First-principles data

The H interstitial (H(i)) in 2H-molybdenum disulfide was studied in DD-RSH-CAM (remark: a charge may not be stable; not checked against measurements), where its transition level above valence band (+1/0) equals 0.94 eV, its transition level below conduction band (+1/0) equals 0.53 eV, its transition level above valence band (0/-1) equals 1.17 eV and its transition level below conduction band (0/-1) equals 0.29 eV.

Zr on Hf's site next to interstitial H in monoclinic HfO2 in P21/c (net spin 1 μB at charge 0 and 0 μB at charge -1, in a metastable form at charge -1) was studied in DD-r2SCAN (remark: one charge is never the lowest (negative U)), where its transition level above valence band (0/-1) equals 6.13 eV and its transition level below conduction band (0/-1) equals 0.45 eV.

N atom adsorbed on the surface of a freestanding 1T-HfS2 monolayer was studied in r2SCAN+rVV10 (remark: the same atoms are lower as another defect; such values missed their lab check), where its transition level above valence band (+1/0) equals 0.27 eV, its transition level below conduction band (+1/0) equals 1.35 eV, its transition level relative to the vacuum level (+1/0) equals -6.43 eV, its transition level above valence band (0/-1) equals 1.22 eV, its transition level below conduction band (0/-1) equals 0.41 eV and its transition level relative to the vacuum level (0/-1) equals -5.49 eV.

Within HSE06, vacant Si site in freestanding monolayer WSi2N4 (remark: a shallow level, mostly set by the cell's size; depends on the cell's size; such values missed their lab check) is found to have a transition level above valence band (0/-1) of 0.18 eV, a transition level below conduction band (0/-1) of 2.46 eV and a transition level relative to the vacuum level (0/-1) of -5.30 eV.

The N interstitial (N(i)) in CuAu-ordered Ga0.5Al0.5As (ordered phase of the alloy) was studied in DD-RSH-CAM (remark: a lower state may be missing; this method missed its lab check), where its transition level above valence band (+1/0) equals 0.14 eV, its transition level below conduction band (+1/0) equals 1.90 eV, its transition level above valence band (0/-1) equals 1.03 eV and its transition level below conduction band (0/-1) equals 1.00 eV.

The Pd interstitial (Pd(i)) in t-zirconia was studied in r2SCAN with HSE06 band edges (remark: a lower state may be missing; less sure for a partly filled d or f shell; an unsure finite-size correction; the host's gap may be too narrow), where its transition level above valence band (+4/+2) equals 2.11 eV and its transition level below conduction band (+4/+2) equals 3.60 eV.

Within DD-RSH-CAM, Mg on Ge's site in diamond-cubic Ge in Fd-3m (remark: an unsure finite-size correction; spin-orbit coupling matters here, and is left out; may be too deep; a charge may not be stable; this method missed its lab check) is found to have a transition level above valence band (0/-1) of 0.22 eV, a transition level below conduction band (0/-1) of 0.49 eV, a transition level above valence band (-1/-2) of 0.41 eV and a transition level below conduction band (-1/-2) of 0.30 eV. Measurements on Ge (Fd-3m) find a defect level above the valence band of 35.83 meV (for Mg, neutral acceptor, ground state, derived from excitation line positions, infrared excitation spectrum) and a defect level above the valence band of 35.85 meV (for Mg, neutral double acceptor, optical absorption and/or photoconductivity).

Si on the O site (Si(O)) in rhombohedral yttrium oxyfluoride was studied in r2SCAN with HSE06 band edges (remark: a charge may not be stable; an unsure finite-size correction; the carriers may be the host's own; the host's gap may be too narrow; the carriers probably lie mostly on the host's atoms), where its transition level above valence band (-3/-4) equals 6.60 eV and its transition level below conduction band (-3/-4) equals 0.04 eV.

Within dielectric-dependent range-separated hybrid r2SCAN, the Sn-adatom defect on free-standing monolayer SnSe in the puckered phase (remark: the defect holds the carrier little better than the perfect sheet does; an unsure charge correction; such values missed their lab check) is found to have a transition level above valence band (-1/-2) of 1.91 eV, a transition level below conduction band (-1/-2) of 0.29 eV and a transition level relative to the vacuum level (-1/-2) of -3.18 eV.

Within HSE06 + a hydrogenic model with r2SCAN's band mass, the K interstitial (K(i)) in wurtzite zinc oxide (remark: a lower state may be missing; the host's gap may be too narrow; this method missed its lab check) is found to have a transition level above valence band (+1/0) of 2.51 eV and a transition level below conduction band (+1/0) of 0.03 eV.

Hf on the Al site (Hf(Al)) in wurtzite aluminum nitride (ground-state configuration in each charge state) was studied in HSE06 (remark: not checked against measurements), where its transition level above valence band (+1/0) equals 4.93 eV, its pressure coefficient of the transition level's height above the valence band (+1/0) equals 10 meV/GPa and its pressure coefficient of the transition level's depth below the conduction band (+1/0) equals 34 meV/GPa.

Al on C's site in C in Fd-3m (net spin 2 μB at charge +1 and 1 μB at charge 0) was studied in HISS (remark: this method missed its lab check), where its transition level above valence band (+1/0) equals 0.15 eV and its transition level below conduction band (+1/0) equals 5.86 eV.

Interstitial Ru in rutile TiO2 in P42/mnm was studied in r2SCAN with HSE06 band edges + a polaron self-interaction correction (remark: a lower state may be missing; less sure for a partly filled d or f shell; the host's gap is unsure), where its transition level above valence band (+2/+1) equals 3.27 eV and its transition level below conduction band (+2/+1) equals 0.11 eV.

Within r2SCAN+rVV10 with HSE06 band edges, the F interstitial (F(i)) in zinc-blende ZnTe (remark: a lower state may be missing; spin-orbit coupling matters here, and is left out) is found to have a transition level above valence band (+1/-1) of 0.27 eV and a transition level below conduction band (+1/-1) of 2.06 eV.

Cu on the Hf site (Cu(Hf)) in hafnium silicate (HfSiO4) in I41/amd, #141 (ground-state configuration in each charge state) was studied in HSE06 (remark: not checked against measurements), where its transition level above valence band (-1/-2) equals 1.55 eV, its pressure coefficient of the transition level's height above the valence band (-1/-2) equals 17 meV/GPa and its pressure coefficient of the transition level's depth below the conduction band (-1/-2) equals 8 meV/GPa.

Within dielectric-dependent range-separated hybrid r2SCAN, an adatom of O on free-standing monolayer 1T-PtS2 (remark: the defect holds the carrier little better than the perfect sheet does; a charge is only barely stable; such values missed their lab check) is found to have a transition level above valence band (0/-1) of 3.02 eV, a transition level below conduction band (0/-1) of 0.14 eV and a transition level relative to the vacuum level (0/-1) of -4.25 eV.